Computed values

crystal	space group	case	theory	σ_true (tension, ε = 15%) [GPa]
tungsten	Im-3m, No. 229	ordered alloy formed by replacing 1 out of every 16 W atoms with Rh, uncharged W15Rh ordered cell, symmetry Pm-3m, pulled along [100] under uniaxial stress	RPBE	21.1